[r2SCAN] a-InGaZnO₄, 12 non-hydroxyl O atoms (those within 4 Å of the defect) at interstitial H (charge +1; as a hydroxyl; nearest metals Ga at 2.4 Å, In at 2.5 Å, In at 2.7 Å, In at 2.9 Å and In at 3.0 Å) (remark: not checked against measurements; a learned potential made the glass; without the cell's charged background, about 0.2 eV higher per unit of positive charge): mean initial-state chemical shift in O 1s binding energy with respect to the same sites in the defect-free host = 0.15 eV